Simulation summary

- CoAl in Pm-3m, isolated [100] nanowire with a diameter of 1.74 nm, made, 60 atoms per repeat, as Al30Co30: r2SCAN on rescaled PBEsol geometries (remark: not checked against measurements) E − E<sub>bulk</sub> per atom at 0 K 0.417 eV/atom, excess energy normalized by the nominal surface area at 0 K 2.60 J/m2
- TiAl in P4/mmm, self-supporting film (orientation (110), thickness 0.42 nm), indices of the four-atom cell, 3 atomic layers, both faces Al-terminated: PBEsol on rescaled r2SCAN geometries (remark: not checked against measurements) E − E<sub>bulk</sub> per atom (0 K, μ of excess atoms set to that of metallic Al) 0.665 eV/atom, E<sub>excess</sub>/A<sub>nominal</sub> at 0 K (surplus atoms vs. metallic Al) 1.42 J/m2
- Ir in Fm-3m, free-standing 0.95 nm thick (110) film, 7 atomic layers: RPBE on rescaled r2SCAN geometries (remark: not checked against measurements) E − E<sub>bulk</sub> per atom at 0 K 0.501 eV/atom, excess energy normalized by the nominal surface area at 0 K 2.63 J/m2
- Os in P6<sub>3</sub>/mmc, isolated [10-10] nanowire with a diameter of 0.95 nm, made, 24 atoms per repeat: r2SCAN (remark: not checked against measurements; magnetic here, unlike the bulk, perhaps spuriously) E − E<sub>bulk</sub> per atom at 0 K 1.479 eV/atom, excess energy normalized by the nominal surface area at 0 K 4.01 J/m2
- WC in P-6m2, free-standing 0.43 nm diameter [2-1-10] nanowire, 4 atoms per repeat, as W2C2: RPBE on rescaled r2SCAN geometries (remark: not checked against measurements; partly reconstructed from the ideal cut) E − E<sub>bulk</sub> per atom at 0 K 2.238 eV/atom, excess energy normalized by the nominal surface area at 0 K 3.62 J/m2
- CoSi2 in Fm-3m, free-standing 1.2 nm diameter [100] nanowire, 48 atoms per repeat, as Co16Si32: RPBE on rescaled r2SCAN geometries (remark: not checked against measurements) E − E<sub>bulk</sub> per atom at 0 K 0.458 eV/atom, excess energy normalized by the nominal surface area at 0 K 1.71 J/m2
- Ag in Fm-3m, self-supporting film (orientation (111), thickness 4.03 nm), 17 atomic layers: PBEsol on rescaled r2SCAN geometries (remark: not checked against measurements) E − E<sub>bulk</sub> per atom at 0 K 0.052 eV/atom, excess energy normalized by the nominal surface area at 0 K 1.00 J/m2
- PtSi in Pnma, free-standing 0.45 nm diameter [100] nanowire, 6 atoms per repeat, as Pt3Si3: RPBE on rescaled r2SCAN geometries (remark: not checked against measurements; partly reconstructed from the ideal cut) E − E<sub>bulk</sub> per atom at 0 K 1.122 eV/atom, excess energy normalized by the nominal surface area at 0 K 1.32 J/m2
- W in Im-3m, isolated [110] nanowire with a diameter of 0.8 nm, made, 14 atoms per repeat: PBEsol on rescaled r2SCAN geometries (remark: not checked against measurements) E − E<sub>bulk</sub> per atom at 0 K 1.989 eV/atom, excess energy normalized by the nominal surface area at 0 K 4.02 J/m2
- Ta in Im-3m, isolated [100] nanowire with a diameter of 0.79 nm, made, 9 atoms per repeat: r2SCAN (remark: not checked against measurements; magnetic here, unlike the bulk, perhaps spuriously) E − E<sub>bulk</sub> per atom at 0 K 1.566 eV/atom, excess energy normalized by the nominal surface area at 0 K 2.74 J/m2
- Ru in P6<sub>3</sub>/mmc, self-supporting film (orientation (11-20), thickness 0.95 nm), 7 atomic layers: RPBE on rescaled r2SCAN geometries (remark: not checked against measurements) E − E<sub>bulk</sub> per atom at 0 K 0.572 eV/atom, excess energy normalized by the nominal surface area at 0 K 3.14 J/m2
- Pt in Fm-3m, self-supporting film (orientation (110), thickness 1.8 nm), 13 atomic layers: r2SCAN on rescaled PBEsol geometries (remark: not checked against measurements) E − E<sub>bulk</sub> per atom at 0 K 0.219 eV/atom, excess energy normalized by the nominal surface area at 0 K 2.07 J/m2
- Cu in Fm-3m, self-supporting film (orientation (110), thickness 3.03 nm), 24 atomic layers: PBEsol on rescaled r2SCAN geometries (remark: not checked against measurements) E − E<sub>bulk</sub> per atom at 0 K 0.087 eV/atom, excess energy normalized by the nominal surface area at 0 K 1.87 J/m2
- IrAl in Pm-3m, isolated [100] nanowire with a diameter of 0.48 nm, made, 4 atoms per repeat, as Al2Ir2: PBEsol on rescaled r2SCAN geometries (remark: not checked against measurements) E − E<sub>bulk</sub> per atom at 0 K 2.027 eV/atom, excess energy normalized by the nominal surface area at 0 K 2.90 J/m2
- CuAl<sub>2</sub> in I4/mcm, self-supporting film (orientation (100), thickness 1.1 nm), 11 atomic layers, both faces Al-terminated and cut 1.09 Å above the next Al layer: RPBE on rescaled r2SCAN geometries (remark: not checked against measurements) E − E<sub>bulk</sub> per atom (0 K, μ of excess atoms set to that of metallic Al) 0.183 eV/atom, E<sub>excess</sub>/A<sub>nominal</sub> at 0 K (surplus atoms vs. metallic Al) 1.08 J/m2
- CoSi in P2<sub>1</sub>3, self-supporting film (orientation (100), thickness 1.31 nm), 24 atomic layers, both faces Co/Si-terminated and cut 0.87 Å above the next Co/Si layer: r2SCAN (remark: not checked against measurements; magnetic here, unlike the bulk, perhaps spuriously) E − E<sub>bulk</sub> per atom at 0 K 0.204 eV/atom, excess energy normalized by the nominal surface area at 0 K 2.04 J/m2
- Al<sub>3</sub>Sc in Pm-3m, isolated [110] nanowire with a diameter of 0.95 nm, made, 24 atoms per repeat, as Al18Sc6: RPBE on rescaled r2SCAN geometries (remark: not checked against measurements) E − E<sub>bulk</sub> per atom at 0 K 0.606 eV/atom, excess energy normalized by the nominal surface area at 0 K 1.32 J/m2
- NiSi2 in Fm-3m, free-standing 0.45 nm thick (100) film, 3 atomic layers, both faces Si-terminated: RPBE on rescaled r2SCAN geometries (remark: not checked against measurements) energy ΔE above the bulk crystal at T = 0 K with diamond-phase Si as the reservoir for atoms in excess of stoichiometry 0.559 eV/atom, surface energy per nominal area at 0 K (excess atoms referenced to diamond-cubic Si) 1.49 J/m2
- TaAs in I4<sub>1</sub>md, self-supporting film (orientation (001), thickness 1.17 nm), 8 atomic layers, unlike faces with the top one Ta-terminated: RPBE on rescaled r2SCAN geometries (remark: not checked against measurements) E − E<sub>bulk</sub> per atom at 0 K 0.360 eV/atom, excess energy normalized by the nominal surface area at 0 K 1.91 J/m2
- PtAl in P2<sub>1</sub>3, self-supporting film (orientation (111), thickness 0.56 nm), 8 atomic layers, unlike faces with the top one Pt-terminated and cut 0.87 Å above the next Al layer: RPBE on rescaled r2SCAN geometries (remark: not checked against measurements) E − E<sub>bulk</sub> per atom at 0 K 0.514 eV/atom, excess energy normalized by the nominal surface area at 0 K 1.56 J/m2
- TiSi2 in Cmcm, free-standing 0.55 nm diameter [001] nanowire, 6 atoms per repeat, as Ti2Si4: r2SCAN (remark: not checked against measurements; magnetic here, unlike the bulk, perhaps spuriously) E − E<sub>bulk</sub> per atom at 0 K 1.112 eV/atom, excess energy normalized by the nominal surface area at 0 K 1.73 J/m2
- Mo in Im-3m, self-supporting film (orientation (110), thickness 1.34 nm), 6 atomic layers: PBEsol on rescaled r2SCAN geometries (remark: not checked against measurements) E − E<sub>bulk</sub> per atom at 0 K 0.453 eV/atom, excess energy normalized by the nominal surface area at 0 K 3.14 J/m2
- NiSi in Pnma, isolated [010] nanowire with a diameter of 1.65 nm, made, 60 atoms per repeat, as Ni30Si30: r2SCAN (remark: not checked against measurements; partly reconstructed from the ideal cut) E − E<sub>bulk</sub> per atom at 0 K 0.397 eV/atom, excess energy normalized by the nominal surface area at 0 K 2.21 J/m2
- Au in Fm-3m, isolated [100] nanowire with a diameter of 1.56 nm, made, 45 atoms per repeat: RPBE on rescaled r2SCAN geometries (remark: not checked against measurements) E − E<sub>bulk</sub> per atom at 0 K 0.208 eV/atom, excess energy normalized by the nominal surface area at 0 K 0.71 J/m2
- Co in Fm-3m, self-supporting film (orientation (110), thickness 0.73 nm), 6 atomic layers: PBEsol (remark: not checked against measurements) E − E<sub>bulk</sub> per atom at 0 K 0.505 eV/atom, excess energy normalized by the nominal surface area at 0 K 2.87 J/m2
- Rh in Fm-3m, isolated [110] nanowire with a diameter of 0.81 nm, made, 10 atoms per repeat: RPBE on rescaled r2SCAN geometries (remark: not checked against measurements) E − E<sub>bulk</sub> per atom at 0 K 0.940 eV/atom, excess energy normalized by the nominal surface area at 0 K 2.15 J/m2
- TiN in Fm-3m, isolated [100] nanowire with a diameter of 0.59 nm, made, 12 atoms per repeat, as Ti6N6: r2SCAN (remark: not checked against measurements) E − E<sub>bulk</sub> per atom at 0 K 0.822 eV/atom, excess energy normalized by the nominal surface area at 0 K 2.03 J/m2
- Nb in Im-3m, self-supporting film (orientation (111), thickness 1.15 nm), 12 atomic layers: PBEsol on rescaled r2SCAN geometries (remark: not checked against measurements) E − E<sub>bulk</sub> per atom at 0 K 0.505 eV/atom, excess energy normalized by the nominal surface area at 0 K 2.60 J/m2
- RhSi in P2<sub>1</sub>3, self-supporting film (orientation (111), thickness 0.81 nm), 12 atomic layers, unlike faces with the top one Rh-terminated and cut 0.81 Å above the next Si layer: RPBE on rescaled r2SCAN geometries (remark: not checked against measurements) E − E<sub>bulk</sub> per atom at 0 K 0.332 eV/atom, excess energy normalized by the nominal surface area at 0 K 1.64 J/m2
- Al in Fm-3m, isolated [111] nanowire with a diameter of 1.27 nm, made, 55 atoms per repeat: r2SCAN (remark: not checked against measurements) E − E<sub>bulk</sub> per atom at 0 K 0.359 eV/atom, excess energy normalized by the nominal surface area at 0 K 1.15 J/m2
- Mo<sub>3</sub>Al in Pm-3n, isolated [100] nanowire with a diameter of 0.48 nm, made, 6 atoms per repeat, as Al2Mo4: PBEsol on rescaled r2SCAN geometries (remark: not checked against measurements) E − E<sub>bulk</sub> per atom (0 K, μ of excess atoms set to that of metallic Al) 2.202 eV/atom, E<sub>excess</sub>/A<sub>nominal</sub> at 0 K (surplus atoms vs. metallic Al) 2.85 J/m2
- Pd<sub>2</sub>Si in P-62m, isolated [0001] nanowire with a diameter of 0.79 nm, made, 12 atoms per repeat, as Pd8Si4: PBEsol on rescaled r2SCAN geometries (remark: not checked against measurements) E − E<sub>bulk</sub> per atom at 0 K 0.939 eV/atom, excess energy normalized by the nominal surface area at 0 K 2.12 J/m2